clean amorphous InGaZnO4, surface Zn atom (bonded to 3 O, and to Cl of the adsorbate; 1.7 Å below the adsorbate-free surface's top heavy atom) beside intact adsorbed AlCl3, adsorbed at a surface density of 0.86 × 10¹⁴ per cm² by HSE06 ΔSCF on r²SCAN+rVV10 geometries (remark: its lab check passed, but had no case like this; one small patch, and a learned potential made the glass) => core-level Zn 2p3/2 binding-energy shift (relative to the substrate's own line) 0.53 eV
hydroxylated wurtzite ZnO(0001), with 5.6 bridging OH per nm², surface Zn atom (bonded to 3 O, and to Cl of the adsorbate; 1.4 Å below the adsorbate-free surface's top heavy atom) beside intact adsorbed MoO2Cl2, coverage 0.92 per nm² by PBEsol ΔSCF on r²SCAN+rVV10 geometries (remark: its lab check passed, but had no case like this; the slab has an unscreened polarization field; partly dissociated, with a bond stretched by over 18%; the slab's own field lowers the top's lines by roughly 0.2 eV against the substrate's; a bond of the surface opens) => core-level Zn 2p3/2 binding-energy shift (relative to the substrate's own line) 0.62 eV